DFT results

AlCuY2 [P4/mmm] by r2SCAN meta-GGA => cell volume per atom 22.2 Å³ per atom